Q: What does r2SCAN+rVV10 give for orthorhombic rhenium hexafluoride?
A: The saturation magnetisation μ_0M_s is 0.12 T.

Q: What does DFT-r2SCAN give for GdMgPd (P-62m)?
A: The saturation magnetisation μ_0M_s is 1.34 T and the spin polarisation P(E_F) is 19 %.

Q: What does DFT-r2SCAN give for Li2Ba2Cd (Immm)?
A: The saturation magnetisation μ_0M_s is 0.006 T and the spin polarisation P(E_F) is -38 %.

Task: estimate the DFT-r2SCAN result for PbGaNpO5 (C2/c).
Answer: saturation magnetisation μ_0M_s 0.19 T

Q: What does DFT-r2SCAN give for Fe10Al6B (P-31m)?
A: The saturation magnetisation μ_0M_s is 1.30 T and the spin polarisation P(E_F) is -50 %.

Task: estimate the r2SCAN+U+rVV10 result for C6H10BaNiO11 (Cc).
Answer: saturation magnetisation μ_0M_s 0.079 T

Q: What does r2SCAN+U+rVV10 give for Bi2MnCl8 (C2/m)?
A: The saturation magnetisation μ_0M_s is 0.21 T.

Q: What does r2SCAN+rVV10 give for 2H-NbSe2 (P63/mmc)?
A: The saturation magnetisation μ_0M_s is 0.15 T and the spin polarisation P(E_F) is -62 %.

Task: estimate the r2SCAN+rVV10 result for niobium ditelluride (P-6m2).
Answer: saturation magnetisation μ_0M_s 0.060 T and spin polarisation P(E_F) -25 %

Q: What does r2SCAN+rVV10 give for Rb2CePaSe4 (P2/m)?
A: The saturation magnetisation μ_0M_s is 0.14 T and the spin polarisation P(E_F) is 95 %.

Task: estimate the r2SCAN+rVV10 result for NaCaNpBr6 (P-31c).
Answer: saturation magnetisation μ_0M_s 0.16 T

Task: estimate the DFT-r2SCAN result for BaVS3 (Pnma).
Answer: saturation magnetisation μ_0M_s 0.098 T

Task: estimate the r2SCAN+rVV10 result for CsPuGeTe3 (P21/m).
Answer: saturation magnetisation μ_0M_s 0.25 T

Task: estimate the DFT-r2SCAN result for Ce3ZnAlS7 (P63).
Answer: saturation magnetisation μ_0M_s 0.13 T

Q: What does DFT-r2SCAN give for Ca3CePu2N6 (C2/m)?
A: The saturation magnetisation μ_0M_s is 0.51 T.

Task: estimate the r2SCAN+U result for La3CeCu2O8 (P4mm).
Answer: saturation magnetisation μ_0M_s 0.021 T and spin polarisation P(E_F) 68 %